ordered Sc$_{0.5}$Ga$_{0.5}$N in Pna2$_{1}$, No. 33 / HSE06 / calculated band gap 4.56 eV
TaW in Pm$\bar{3}$m, No. 221 / r2SCAN / formation energy -0.10 eV atom⁻¹